Calculated properties

RuNi5Sn2 in I4/mmm; r2SCAN; magnetic moment 0.30 μB per atom
FePt5 in Cmmm; LDA; magnetic moment 0.73 μB per atom
Cu2NiSnO4 in P2/m; vdW-DF-cx; magnetic moment 0.25 μB per atom
ZnCrO3 in R-3; PBEsol; magnetic moment 0.40 μB per atom
ScSbCo2O6 in R3; PBEsol (remark: not the ground state); magnetic moment 0.60 μB per atom
Fr2MoAgCl6 in Fm-3m; r2SCAN; magnetic moment 0.30 μB per atom
AgCoP in F-43m; r2SCAN; magnetic moment 0.56 μB per atom
Fe3GaAl2 in P4/mmm, (001)-plane biaxial strain: -3.6%, cell clamped out of plane; HSE06; magnetic moment 0.87 μB per atom